First-principles data

Hf2CuPdAl2 (space group C2/m)
functional: r2SCAN meta-GGA
energy of formation: -0.56 eV per atom

WMnIrRh (space group I-4m2)
functional: DFT (PBEsol)
remark: not the ground state; without LO-TO splitting
top optical phonon: 234 cm⁻¹